According to DFT-r2SCAN, monoclinic Sm2Zr3O9 (C2, monoclinic) has a density of 6.54 g/cm³ and an energy above competing phases of 54 meV/atom.